Formula	Symmetry	Functional	Remark	net spin moment [Bohr magnetons per atom]
Al$_{3}$BN$_{4}$	Cm	r2SCAN	-	0.00
Hg$_{5}$IrY$_{6}$	Immm	r2SCAN	-	0.00
La4SiO2	R-3m	r2SCAN+rVV10	the magnetic order is undecided	0.14
ordered Hg$_{0.5}$Zn$_{0.5}$SiAs$_{2}$	I$\bar{4}$	r2SCAN+rVV10	-	0.00
Ba$_{2}$O$_{3}$Pd	Immm	r2SCAN+rVV10	-	0.00
CoFe$_{7}$	R$\bar{3}$m	r2SCAN	-	2.54
HfNi$_{2}$	I4/mmm	r2SCAN	-	0.00
In$_{3}$Se$_{3}$Te	R$\bar{3}$	r2SCAN+rVV10	-	0.00
Bi$_{2}$Te$_{3}$ (bismuth telluride)	Pnma	HSE06+D3	-	0.00
AsPSiZn	I2$_{1}$2$_{1}$2$_{1}$	HSE06	-	0.00
paraelectric lithium niobate	R$\bar{3}$c	B3LYP	-	0.00
MgO$_{9}$Ti$_{4}$	C2/m	r2SCAN	-	0.00
O$_{27}$Sb$_{10}$Sr$_{8}$	R$\bar{3}$	r2SCAN	-	0.00
CdO$_{2}$Sc$_{2}$	I4/mmm	r2SCAN	-	0.00
ordered CsIn$_{0.5}$Al$_{0.5}$F$_{3}$	Fm$\bar{3}$m	HSE06	-	0.00
BaGa$_{3}$LaO$_{7}$	Cmm2	r2SCAN	-	0.00